DFT results

Formula & Space group & System & Functional & Result & experimental value \\
\hline
Lu4O4H3F & #6 & - & HSE06 & theoretical density 9.027 g/cm^3; ⟨dNN⟩ 2.224 Å; unit-cell edge length a 6.413 Å; b 3.697 Å; unit-cell parameter c 6.459 Å; β angle of the conventional unit cell 109.3 ° & - \\
Rb4ClBr3 & Pm-3m & -2.4% uniaxial strain along [110] & HSE06 & theoretical density 3.141 g/cm^3; ⟨dNN⟩ 3.436 Å; minimum distance from Cl to its nearest neighbors 3.436 Å; longest center-to-vertex distance in the Cl coordination polyhedron 3.456 Å; strain averaged over the two transverse directions 0.761 % & - \\
Ti3MoC2N2 & #65 & - & r²SCAN & theoretical density 6.146 g/cm^3; ⟨dNN⟩ 2.129 Å; unit-cell edge length a 6.050 Å; b 8.604 Å; unit-cell parameter c 3.027 Å; Mo-site bond length averaged over the 6 nearest neighbours 2.164 Å & - \\
BaBiO3 & R3 & - & r²SCAN & theoretical density 7.205 g/cm^3; ⟨dNN⟩ 2.252 Å; unit-cell edge length a 6.120 Å; unit-cell parameter c 16.81 Å; Ba-site bond length averaged over the 6 nearest neighbours 2.717 Å & BaBiO3 (orthorhombic): density 7.88 g/cm³ \\